CrV₂WN₄ [P3m1, #156], P3m1 configuration, 14% heteroatomic pairs by MS0 (remark: doubtful: it includes the strain energy of another functional's geometry) => energy relative to the P-6m2 order with 18% unlike pairs 4.256 meV/atom